According to transition-state theory on ωB97M-V//PBE0-D3(BJ), the gas-phase reaction AlMe2Et → AlHMe2 + C2H4 (remark: not checked against measurements) has a decadic logarithm of k∞ in s⁻¹ at a temperature of 200 °C of -2.7, a decadic logarithm of k∞ in s⁻¹ at a temperature of 300 °C of -0.1 and a decadic logarithm of k∞ in s⁻¹ at a temperature of 400 °C of 1.8.